DFT results

formula & space group & case & method & remark & result \\
\hline
MoReS3Te & Pmn21 & - & r2SCAN+D3(BJ) & - & electronic density of states near the Fermi level (within about 0.4 eV) 0.574 states/eV per atom \\
cubic TiIrPdCu & F$\bar{4}$3m & Ru-on-Ir substitution (RuIr), 1 out of 8 & DFT-HSE06 & - & electronic density of states near the Fermi level (within about 0.4 eV) 0.198 states/eV per atom \\
cubic Nb$_{6}$IrAu & Pm$\bar{3}$ & - & DFT-r2SCAN & - & electronic density of states near the Fermi level (within about 0.4 eV) 0.870 states/eV per atom; VRH shear modulus G 91.18 GPa; VRH Young's modulus 239.5 GPa; stiffness matrix element C11 400.5 GPa; stiffness matrix element C12 120.6 GPa; stiffness matrix element C44 67.99 GPa \\
tetragonal MgRu$_{2}$B$_{2}$ & P4/mbm & Cu-on-Ru substitution (CuRu), 1 out of 12 & DFT-HSE06 & doubtful: the cell isn't fully relaxed & electronic density of states near the Fermi level (within about 0.4 eV) 0.169 states/eV per atom \\